Simulation summary

Calculations on the cadmium lanthanum oxide CdLa₃O (Pm3̄m) (+1% uniaxial strain along [110]) with DFT-r2SCAN yield a volumetric mass density of 6.857 g/cc, a ⟨dNN⟩ of 2.752 Å, a shortest La nearest-neighbour distance of 2.536 Å, a longest La bond length in the first coordination shell of 2.551 Å and an average strain perpendicular to the loading direction of -0.259 %.
Calculations on ordered In₀.₈Al₀.₂Sb₀.₆P₀.₄ (Cm) with DFT-r2SCAN yield a volumetric mass density of 5.073 g/cc, a ⟨dNN⟩ of 2.582 Å, a unit-cell parameter a of 22.71 Å, a lattice parameter b of 4.402 Å, a c-axis lattice parameter of 6.206 Å and a lattice parameter β (conventional cell) of 105.5 deg.